interstitial Na in a bond-switching model of normal-density amorphous SiO$_2$, q = 0, average of the lowest-energy sites of the cells by r2SCAN (remark: not checked against measurements; the glass is a bond-switching model; charge or spin leaves the guest in some cells) => formation energy in the Na-rich limit (bulk Na reference) 0.77 eV, solution energy relative to a free Na atom -0.31 eV